First-principles data

According to HSE06+D3(BJ), substitutional S on the O site near the interface of amorphous HfO2 on monolayer MoS2 (1.4 Å deep in the a-HfO2 layer measured from interface 2, bonded to 3 Hf) (remark: one site in one model; a metastable level; a nearby site is lower; a lower state of another sort isn't counted; includes a wider rearrangement of the stack; its depth differs with its charge; this method missed its lab check) has a transition level above valence band of monolayer MoS2 (+4/+3) of 1.10 eV, a transition level below conduction band of monolayer MoS2 (+4/+3) of 1.02 eV, a transition level above valence band of amorphous HfO2 (+4/+3) of 2.00 eV and a transition level below conduction band of amorphous HfO2 (+4/+3) of 3.55 eV. According to r2SCAN, I trapped at a vacancy of Ni in NiSi [Pnma] (I next to 5 Ni and 4 Si, one Si atom moved from its own site to a site of Ni) (remark: rough, from a coarse k-mesh) has a relaxation volume of 20.8 Å³. At the LAK ΔSCF on r2SCAN geometries level, a Ti atom (bonded to 3 O at 1.85 to 2.17 Å, 3 N at 2.05 to 2.63 Å and 1 F at 2.47 Å; bonded to the added F; 0.9 Å outside the electrode's outer plane) at interstitial F (0.6 Å outside the electrode's outer plane) in a stack of monoclinic HfO2(010) between TiN(001) electrodes with 7.5 more O per nm² (remark: atoms' shifts narrowly missed their lab check; one small model of the interface; includes a wider rearrangement of the stack; atoms move off their sites) shows a core-level Ti 2p3/2 binding energy (from the Fermi level, calibrated to one measured line) of 456.31 eV and a core-level Ti 2p binding-energy shift (relative to the mean line inside the electrode without the defect) of 1.29 eV. According to G0W0@ωB97X-D3(BJ)//ωB97X-D3(BJ), gaseous Cu(OH)(Me-amd) (name: (N,N'-dimethylacetamidinato)(hydroxo)copper) (remark: not checked against measurements) has a binding energy of occupied level 19 (counted from the highest, with levels of like energy grouped) of 13.4 eV, a binding energy of occupied level 20 (counted from the highest, with levels of like energy grouped) of 13.8 eV, a binding energy of occupied level 21 (counted from the highest, with levels of like energy grouped) of 14.3 eV, a binding energy of occupied level 22 (counted from the highest, with levels of like energy grouped) of 14.3 eV, a binding energy of occupied level 23 (counted from the highest, with levels of like energy grouped) of 14.6 eV and a binding energy of occupied level 24 (counted from the highest, with levels of like energy grouped) of 14.7 eV. According to RPBE on r2SCAN geometries, substitutional Au on the C site in tungsten carbide (WC) [P-6m2, no. 187] (remark: not checked against measurements) has a solution energy (against bulk Au and diamond) of 9.61 eV. According to RPBE on r2SCAN geometries, the recoil ejection of F from the surface of (110)-oriented Si slab with one Si-H bond per top atom, to which 4.8 HF per nm² is then added (PKA: outermost F with 1 F–Si bond to the surface, direction: outward normal, cell: 1.25 nm², temperature: 0 K) (remark: the same calculation in r2SCAN missed its lab check on differences between elements' cohesive energies) has a frozen-atom removal energy (to take neutral F far away with every atom frozen) of 6.37 eV. According to HSE06, substitutional Sb on the Sn site adjacent to a Sn-site vacancy in rutile tin dioxide [P42/mnm, no. 136] (charge state -2, total spin 1/2, approximate point group C1) (remark: not fully relaxed) has a net spin on all the O atoms of 1.01 electrons, a net spin on all the Sb atoms of 0.00 electrons and a net spin on all the Sn atoms of -0.01 electrons. At the r2SCAN on r2SCAN+rVV10 geometries level, a surface O atom (bonded to 2 Al, and to Si of the adsorbate; level with the adsorbate-free surface's top heavy atom; one of 2 alike) beside the adsorbed product of the step O-H* + O-SiCl3* → (O)2SiCl2* + HCl (earlier: SiCl4 binds at O-H and loses Cl as HCl) on (0001)-oriented α-Al2O3 with its surface hydroxylated to 15.3 bridging OH per nm² (coverage = 0.73/nm2) (remark: the product may have lower forms) shows a Bader charge of O (ground state) of -1.63 e, a Bader charge of O (with the core hole, counting its charge) of -0.93 e and a range of the initial-state O 1s shifts over the like atoms (highest less lowest) of 0.23 eV.